Within rev-vdW-DF2, neutral O_i in B5PAs2Sb2 (Imm2, no. 44) (pure-element reservoirs, 50-atom supercell) (remark: doubtful: it includes the strain energy of another functional's geometry) is found to have a ΔEf of -1.82 eV.
Neutral In_i in Sr8In2P (P-1, no. 2) (pure-element reservoirs, 33-atom supercell) was studied in r2SCAN, where its ΔEf equals -0.74 eV.
Neutral Ge_Si (site 2 of 6) in Si8CGe7 (Cm, no. 8) (pure-element reservoirs, 32-atom supercell) was studied in PBEsol, where its ΔEf equals 0.07 eV.
Within PET-OMat-S (machine-learned potential), neutral Co_Cu (next to 8 Al, 5 Cu and 1 Ru) in Ru2CoCu2Al5 (P4mm, no. 99) (pure-element reservoirs, 40-atom supercell) is found to have a ΔEf of -0.47 eV.
Within SevenNet-0 (machine-learned potential), neutral Cu_i in Ga5AlAs2Sb4 (Pmm2, no. 25) (pure-element reservoirs, 24-atom supercell) is found to have a ΔEf of 0.87 eV.
Within PBEsol, a neutral Cu vacancy (next to 12 Cu) in Ag4Cu3 (R-3m) (28-atom cell, Ag-rich) is found to have a ΔEf of 1.51 eV.
Within PBEsol, a neutral native vanadium interstitial in InMnVF6 (P312, no. 149) (pure-element reservoirs, 27-atom supercell) is found to have a ΔEf of 1.71 eV.
Within PBEsol, a neutral S-on-Cu antisite in BaCu3S3 (R-3) (28-atom cell, from the pure elements) is found to have a ΔEf of 1.78 eV.
Within PBEsol, neutral V_Sr in SrHfP2 (R3m, no. 160) (pure-element reservoirs, 28-atom supercell) is found to have a ΔEf of 3.51 eV.
Within MS-B86bl, neutral V_Ti (next to 6 N) in Ti3CN2 (P4/nmm, no. 129) (pure-element reservoirs, 48-atom supercell) (remark: doubtful: it includes the strain energy of another functional's geometry) is found to have a ΔEf of 3.24 eV.
Within SevenNet-l3i5 (machine-learned potential), neutral V_La in MgLaSn (I4/mmm, no. 139) (pure-element reservoirs, 30-atom supercell) is found to have a ΔEf of 2.34 eV.
Neutral Vac_Si (next to 5 Si, 1 V and 4 W) in VW4Si10 (Fmmm, no. 69) (pure-element reservoirs, 45-atom supercell) was studied in SevenNet-l3i5 (machine-learned potential), where its ΔEf equals 1.14 eV.
Neutral Ga_i in In3Ga2P4Sb (P1, no. 1) (pure-element reservoirs, 40-atom supercell) was studied in r²SCAN+rVV10 (remark: doubtful), where its ΔEf equals 2.75 eV.
Neutral V_Sn (site 2 of 3) in CdSn5Te6 (C2/m, no. 12) (pure-element reservoirs, 36-atom supercell) was studied in HSE06 (remark: doubtful: it includes the strain energy of another functional's geometry), where its ΔEf equals 0.94 eV.
Within rev-vdW-DF2, a neutral Sn interstitial in Au3Ag7Sn (P3m1) (33-atom cell, from the pure elements) (remark: doubtful: it includes the strain energy of another functional's geometry) is found to have a ΔEf of -1.03 eV.
Neutral V_Al in Ti2IrRhNi2Al2 (P-4m2, no. 115) (pure-element reservoirs, 32-atom supercell) was studied in PBEsol, where its ΔEf equals 3.07 eV.
Neutral V_Si in ZrPdSi (Pnma, no. 62) (pure-element reservoirs, 24-atom supercell) was studied in r2SCAN, where its ΔEf equals 3.47 eV.
Within r²SCAN+D3(BJ)-ATM, neutral V_Sb (site 1 of 4) in In2AlPSb2 (P3m1, no. 156) (pure-element reservoirs, 48-atom supercell) is found to have a ΔEf of 2.40 eV.
Within r2SCAN, a neutral B vacancy (site 1 of 3) in ScNbB3 (Cmcm) (50-atom cell, from the pure elements) is found to have a ΔEf of 3.27 eV.
Neutral V_La (site 2 of 3) in La5As4Bi (R-3m, no. 166) (pure-element reservoirs, 40-atom supercell) was studied in r²SCAN+SOC (remark: doubtful: it includes the strain energy of another functional's geometry), where its ΔEf equals 5.56 eV.
Neutral V_N (site 2 of 3) in Mg2MnGaN4 (Pmn2_1, no. 31) (pure-element reservoirs, 32-atom supercell) was studied in PBEsol, where its ΔEf equals 1.95 eV.
Neutral Pt_Fe in TaFePt2 (P4/mmm, no. 123) (pure-element reservoirs, 32-atom supercell) was studied in r2SCAN (remark: doubtful), where its ΔEf equals -0.50 eV.
Neutral As_P in In3GaP2As2 (Fmm2, no. 42) (pure-element reservoirs, 32-atom supercell) was studied in r2SCAN, where its ΔEf equals 0.00 eV.
Within r2SCAN, a neutral In-on-Ir antisite (4-fold site) in SrIr2In2 (P4/nmm) (30-atom cell, from the pure elements) is found to have a ΔEf of 0.12 eV.
A neutral As-on-In antisite (site 2 of 4) in In2Ga2PAs3 (Pm) (32-atom cell, from the pure elements) was studied in r²SCAN+rVV10, where its ΔEf equals 2.03 eV.
A neutral Pd vacancy in Mg4RhPd2Ag (R-3m) (32-atom cell, from the pure elements) was studied in r2SCAN, where its ΔEf equals 1.67 eV.
Within PET-OMat-S (machine-learned potential), neutral V_Si in LaAu2GaSi (P4/nmm, no. 129) (pure-element reservoirs, 40-atom supercell) is found to have a ΔEf of 1.49 eV.
Neutral Ge_i in La2ScGe2 (P4/mbm, no. 127) (pure-element reservoirs, 30-atom supercell) was studied in PET-MAD-S 1.6 (machine-learned potential), where its ΔEf equals -0.67 eV.
A neutral Se vacancy (site 3 of 5) in MgZn5SSe5 (Pm) (24-atom cell, from the pure elements) was studied in PBEsol, where its ΔEf equals 3.68 eV.
Neutral C_i in ZrV3Mo2N6 (P3m1, no. 156) (pure-element reservoirs, 48-atom supercell) was studied in r²SCAN+SOC (remark: doubtful: it includes the strain energy of another functional's geometry), where its ΔEf equals 4.68 eV.
Within HSE06, a neutral Si-on-Cu antisite (next to 6 Cu and 6 Si) in Cu3Si2 (R-3m) (35-atom cell, Si-rich) (remark: doubtful: it includes the strain energy of another functional's geometry) is found to have a ΔEf of 1.39 eV.
Within r2SCAN, neutral V_Co (next to 4 Al and 4 Ga) in ordered CoGa0.25Al0.75 (Pmmm, no. 47) (pure-element reservoirs, 32-atom supercell) is found to have a ΔEf of 0.56 eV.